First-principles data

Q: What does r2SCAN give for ZrNb2Al (Cmcm, no. 63)?
A: The Al NQCC (absolute value) is 5.72 MHz and the frequency of the uppermost Al NQR line is 1.67 MHz.

Task: estimate the r2SCAN result for TaVPdAu (P4mm, no. 99).
Answer: V NQCC (absolute value) 2.11 MHz, frequency of the uppermost V NQR line 0.452 MHz, EFG V_zz (Pd) -7.43 ×10²¹ V/m², palladium electric field gradient (EFG) asymmetry parameter 0.05, Pd NQCC (absolute value) 119 MHz and frequency of the uppermost Pd NQR line 35.6 MHz